Simulation summary

* Hf1 Na2 Np2 S6 (C2/m, monoclinic): r2SCAN magnetic moment 0.73 μB per atom